First-principles data

4H-SiC (space group P63mc), Mn on Si's site, 4H polytype, quasi-cubic (k) Si site, charge +1, 2 unpaired electrons, no free-carrier scattering, 1e20 defects/cm³ | PBEsol (partly with r²SCAN force constants) + T-matrix and Boltzmann transport (remark: the same calculation in r2SCAN missed its lab check on dopants that give free carriers; leaves out scattering by the defect's spin or reorientation; from a small supercell, whose images affect the defect strongly) | ⟨τ_ph-def⁻¹⟩ at 2 THz (mass difference only): 0.082 ns⁻¹ | ⟨τ_ph-def⁻¹⟩ at 3 THz (mass difference only): 0.48 ns⁻¹ | ⟨τ_ph-def⁻¹⟩ at 4 THz (mass difference only): 1.9 ns⁻¹ | ⟨τ_ph-def⁻¹⟩ at 6 THz (mass difference only): 25 ns⁻¹ | ⟨τ_ph-def⁻¹⟩ at 8 THz (mass difference only): 83 ns⁻¹ | ⟨τ_ph-def⁻¹⟩ at 12 THz (mass difference only): 39 ns⁻¹
diamond cubic silicon (space group Fd-3m, cubic), substitutional Mo dopant, charge q = 0, 2S = 2, n_def = 1×10²⁰ cm⁻³ | HSE06 (partly with r²SCAN force constants) + T-matrix and Boltzmann transport (remark: the same calculation in r2SCAN missed its lab check; leaves out scattering by the defect's spin or reorientation; from a small supercell, whose images affect the defect strongly) | ⟨τ_ph-def⁻¹⟩ at 1 THz (mass difference only): 0.17 ns⁻¹ | ⟨τ_ph-def⁻¹⟩ at 1.5 THz (mass difference only): 1.1 ns⁻¹ | ⟨τ_ph-def⁻¹⟩ at 2 THz (mass difference only): 5.3 ns⁻¹ | ⟨τ_ph-def⁻¹⟩ at 3 THz (mass difference only): 160 ns⁻¹ | ⟨τ_ph-def⁻¹⟩ at 4 THz (mass difference only): 93 ns⁻¹ | ⟨τ_ph-def⁻¹⟩ at 6 THz (mass difference only): 52 ns⁻¹
zinc-blende boron phosphide (space group F-43m, cubic), P-site Cl, defects of charge +2 at 1 × 10²⁰ cm⁻³, no scattering by free electrons or holes | HSE06 (partly with r²SCAN force constants) + T-matrix and Boltzmann transport (remark: the same calculation in r2SCAN missed its lab check on dopants that give free carriers; from a small supercell, whose images affect the defect strongly) | ⟨τ_ph-def⁻¹⟩ at 1.5 THz (mass difference only): 0.00071 ns⁻¹ | ⟨τ_ph-def⁻¹⟩ at 2 THz (mass difference only): 0.0023 ns⁻¹ | ⟨τ_ph-def⁻¹⟩ at 3 THz (mass difference only): 0.013 ns⁻¹ | ⟨τ_ph-def⁻¹⟩ at 4 THz (mass difference only): 0.047 ns⁻¹ | ⟨τ_ph-def⁻¹⟩ at 6 THz (mass difference only): 0.43 ns⁻¹ | ⟨τ_ph-def⁻¹⟩ at 8 THz (mass difference only): 2.4 ns⁻¹
α-alumina (space group R-3c, rhombohedral), Al-site Au, 1×10²⁰ cm⁻³ defects in the -2 charge state, Au displaced from the lattice site on relaxation, without phonon–carrier scattering | PBEsol (partly with r²SCAN force constants) + T-matrix and Boltzmann transport (remark: the same calculation in r2SCAN missed its lab check on dopants that give free carriers) | ⟨τ_ph-def⁻¹⟩ at 2 THz (mass difference only): 6.2 ns⁻¹ | ⟨τ_ph-def⁻¹⟩ at 3 THz (mass difference only): 130 ns⁻¹ | ⟨τ_ph-def⁻¹⟩ at 4 THz (mass difference only): 460 ns⁻¹ | ⟨τ_ph-def⁻¹⟩ at 6 THz (mass difference only): 72 ns⁻¹ | ⟨τ_ph-def⁻¹⟩ at 8 THz (mass difference only): 66 ns⁻¹ | ⟨τ_ph-def⁻¹⟩ at 12 THz (mass difference only): 39 ns⁻¹
rutile tin dioxide (space group P4_2/mnm, tetragonal), Sn-site Sb, defects of charge +1 at 1 × 10²⁰ cm⁻³, no scattering by free electrons or holes | HSE06 (partly with r²SCAN force constants) + T-matrix and Boltzmann transport (remark: the same calculation in r2SCAN missed its lab check on dopants that give free carriers) | ⟨τ_ph-def⁻¹⟩ at 1.5 THz (mass difference only): 0.00057 ns⁻¹ | ⟨τ_ph-def⁻¹⟩ at 2 THz (mass difference only): 0.0022 ns⁻¹ | ⟨τ_ph-def⁻¹⟩ at 3 THz (mass difference only): 0.021 ns⁻¹ | ⟨τ_ph-def⁻¹⟩ at 4 THz (mass difference only): 0.098 ns⁻¹ | ⟨τ_ph-def⁻¹⟩ at 6 THz (mass difference only): 0.099 ns⁻¹ | ⟨τ_ph-def⁻¹⟩ at 8 THz (mass difference only): 0.055 ns⁻¹
β-gallium oxide (space group C2/m, monoclinic), Ga-site In, neutral defects on octahedrally coordinated Ga sites at 1×10²⁰ cm⁻³ | r²SCAN + T-matrix and Boltzmann transport (remark: this method missed its lab check; the longest shear waves are probably too slow) | ⟨τ_ph-def⁻¹⟩ at 1 THz (mass difference only): 0.036 ns⁻¹
MgO (space group Fm-3m), S on O's site, neutral, 1e20 defects/cm³ | HSE06 (partly with r²SCAN force constants) + T-matrix and Boltzmann transport (remark: the same calculation in r2SCAN missed its lab check) | ⟨τ_ph-def⁻¹⟩ at 2 THz (mass difference only): 0.039 ns⁻¹ | ⟨τ_ph-def⁻¹⟩ at 3 THz (mass difference only): 0.21 ns⁻¹ | ⟨τ_ph-def⁻¹⟩ at 4 THz (mass difference only): 0.70 ns⁻¹ | ⟨τ_ph-def⁻¹⟩ at 6 THz (mass difference only): 4.5 ns⁻¹ | ⟨τ_ph-def⁻¹⟩ at 8 THz (mass difference only): 11 ns⁻¹ | ⟨τ_ph-def⁻¹⟩ at 12 THz (mass difference only): 20 ns⁻¹
B4 zinc oxide, Zn-site Be, charge state 0, 1×10²⁰ defects per cm³ | r²SCAN + T-matrix and Boltzmann transport (remark: this method missed its lab check; the longest shear waves are probably too slow) | ⟨τ_ph-def⁻¹⟩ at 0.5 THz (mass difference only): 0.0089 ns⁻¹ | ⟨τ_ph-def⁻¹⟩ at 1 THz (mass difference only): 0.12 ns⁻¹
c-indium oxide, In-site Ge, In site with S6 symmetry, charge state +1, free-carrier scattering neglected, defect concentration 1 × 10²⁰ cm⁻³ | HSE06 (partly with r²SCAN force constants) + T-matrix and Boltzmann transport (remark: the same calculation in r2SCAN missed its lab check on dopants that give free carriers) | ⟨τ_ph-def⁻¹⟩ at 0.5 THz (mass difference only): 0.0020 ns⁻¹ | ⟨τ_ph-def⁻¹⟩ at 1 THz (mass difference only): 0.031 ns⁻¹ | ⟨τ_ph-def⁻¹⟩ at 1.5 THz (mass difference only): 0.16 ns⁻¹ | ⟨τ_ph-def⁻¹⟩ at 2 THz (mass difference only): 0.55 ns⁻¹ | ⟨τ_ph-def⁻¹⟩ at 3 THz (mass difference only): 6.2 ns⁻¹ | ⟨τ_ph-def⁻¹⟩ at 4 THz (mass difference only): 15 ns⁻¹
β-silicon nitride (space group P6_3/m, hexagonal), Si-site Mn, 1 × 10^20 defects per cm^3, each with charge -2 and 5 unpaired electrons, no phonon scattering by free carriers | r²SCAN + T-matrix and Boltzmann transport (remark: this method missed its lab check on dopants that give free carriers; leaves out scattering by the defect's spin or reorientation; this method makes the pure crystal's conductivity far too high) | ⟨τ_ph-def⁻¹⟩ at 2 THz (mass difference only): 0.13 ns⁻¹ | ⟨τ_ph-def⁻¹⟩ at 3 THz (mass difference only): 0.96 ns⁻¹ | ⟨τ_ph-def⁻¹⟩ at 4 THz (mass difference only): 2.7 ns⁻¹ | ⟨τ_ph-def⁻¹⟩ at 6 THz (mass difference only): 26 ns⁻¹ | ⟨τ_ph-def⁻¹⟩ at 8 THz (mass difference only): 44 ns⁻¹ | ⟨τ_ph-def⁻¹⟩ at 12 THz (mass difference only): 33 ns⁻¹
wurtzite GaN (space group P63mc), Cl on N's site, charge +2, no free-carrier scattering, 1e20 defects/cm³ | PBEsol (partly with r²SCAN force constants) + T-matrix and Boltzmann transport (remark: the same calculation in r2SCAN missed its lab check on dopants that give free carriers) | ⟨τ_ph-def⁻¹⟩ at 1 THz (mass difference only): 0.0045 ns⁻¹ | ⟨τ_ph-def⁻¹⟩ at 1.5 THz (mass difference only): 0.023 ns⁻¹ | ⟨τ_ph-def⁻¹⟩ at 2 THz (mass difference only): 0.075 ns⁻¹ | ⟨τ_ph-def⁻¹⟩ at 3 THz (mass difference only): 0.43 ns⁻¹ | ⟨τ_ph-def⁻¹⟩ at 4 THz (mass difference only): 2.0 ns⁻¹ | ⟨τ_ph-def⁻¹⟩ at 6 THz (mass difference only): 1.8 ns⁻¹
C (carbon) (space group Fd-3m, cubic), substitutional N dopant, defects of charge -1 at 1 × 10²⁰ cm⁻³, no scattering by free electrons or holes | PBEsol (partly with r²SCAN force constants) + T-matrix and Boltzmann transport (remark: the same calculation in r2SCAN missed its lab check on dopants that give free carriers; from a small supercell, whose images affect the defect strongly) | ⟨τ_ph-def⁻¹⟩ at 4 THz (mass difference only): 0.0013 ns⁻¹ | ⟨τ_ph-def⁻¹⟩ at 6 THz (mass difference only): 0.0067 ns⁻¹ | ⟨τ_ph-def⁻¹⟩ at 8 THz (mass difference only): 0.023 ns⁻¹ | ⟨τ_ph-def⁻¹⟩ at 12 THz (mass difference only): 0.16 ns⁻¹ | ⟨τ_ph-def⁻¹⟩ at 16 THz (mass difference only): 0.94 ns⁻¹ | ⟨τ_ph-def⁻¹⟩ at 24 THz (mass difference only): 2.6 ns⁻¹